1. bare RuAl(110) surface, C atom (bonded to H and 2 C, and to Ru of the surface; one of 4 alike) of intact adsorbed benzotriazole, adsorbate coverage of 1.00 per nm²: r2SCAN+rVV10 length of the C–H bond 1.09 Å, lower end of the C–C bond-length range 1.44 Å, maximum C–C bond length 1.45 Å, length of the C-Ru bond to the substrate 2.25 Å, z − z(top heavy atom of the adsorbate-free surface) 2.1 Å
2. Ti substituting for one Al atom at a depth of 2.7 Å in Al-terminated γ-TiAl(110), indices in the basis of the four-atom cell's lattice vectors: r2SCAN+rVV10 on rescaled rev-vdW-DF2 geometries (remark: the same calculation in rev-vdW-DF2 missed its lab check on pure metals; the slab may have a lower magnetic state) substitution energy of Ti for Al relative to bulk Ti and bulk Al 1.13 eV, ΔE_seg (this site minus the equivalent site at 5.5 Å depth) 0.02 eV